DFT results

amorphous SiO2 with 4.1 OH per nm², reaction O-H* + HfCl4 → O-HfCl3* + HCl at a full inhibitor layer of butanoic acid (bound by nPrCOOH + OH* → C4H7O2* + H2O; 3.4 per nm²), less one molecule per cell,, 1.45 nm² cell, gas at 10 Pa
functional: transition-state theory on HSE06-D3(BJ)//r2SCAN+rVV10
remark: not checked against measurements; one patch of a glass that a learned potential made; the separated products may be too high; the slab has a lower form; with estimated vibrations
E_a for desorption of the gaseous product (Arrhenius, 250 °C): 0.44 eV
log10 k in s⁻¹ for the product desorption step at 250 °C: 11.4

clean TiN(100) surface, reaction [C2H5O]* + HfCl4 → Cl* + [C2H5O]HfCl3 at a full inhibitor layer of ethanol (bound by EtOH → C2H5O* + ½ H2; 6.7 per nm²), less one molecule per cell,, supercell area 1.78 nm², p_gas = 10 Pa
functional: transition-state theory on rev-vdW-DF2//r2SCAN+rVV10
remark: not checked against measurements; in the adsorbed product the ligand only bridges to the surface; with estimated vibrations
E_a for desorption of the gaseous product (Arrhenius, 250 °C): 1.10 eV
log10 k in s⁻¹ for the product desorption step at 250 °C: 8.2

OH-terminated amorphous Ta2O5 (4.7 OH nm⁻²), reaction O-H* + RuCp2 → O-Ru(C5H5)* + CpH (RuCp2 = bis(cyclopentadienyl)ruthenium), supercell area 1.27 nm², p_gas = 10 Pa
functional: transition-state theory on HSE06-D3(BJ)//r2SCAN+rVV10
remark: not checked against measurements; one patch of a glass that a learned potential made; the slab has a lower form
E_a for desorption of the gaseous product (Arrhenius, 250 °C): 1.19 eV
log10 k in s⁻¹ for the product desorption step at 250 °C: 6.7

amorphous HfO2 with 6.7 OH per nm², reaction O-H* + HfI4 → O-HfI3* + HI, 1.19 nm² cell, gas at 10 Pa
functional: transition-state theory on ωB97M-V//r2SCAN+rVV10
remark: not checked against measurements; one patch of a glass that a learned potential made; with estimated vibrations
E_a for desorption of the gaseous product (Arrhenius, 250 °C): 0.59 eV
log10 k in s⁻¹ for the product desorption step at 250 °C: 9.8